At the r2SCAN+rVV10 level, a surface O atom (bonded to Ti, and to Si of the adsorbate; accepting an H bond from O; 0.1 Å above the adsorbate-free surface's top heavy atom) beside the adsorbed product of the step O-H* + Si2Cl6 → O-Si(SiCl3)Cl2* + HCl (SiCl3 = trichlorosilyl) on TiO2(001) (anatase, hydroxylated, terminal OH at 4.7 nm⁻²) (coverage 0.78 × 10¹⁴ cm⁻²) (remark: the real surface's full reconstruction is left out; the product may have lower forms) shows an O-Ti bond distance of 1.87 Å, a r(O_surf–Si_ads) of 1.62 Å and a H···A hydrogen-bond length (accepted from O) of 1.69 Å.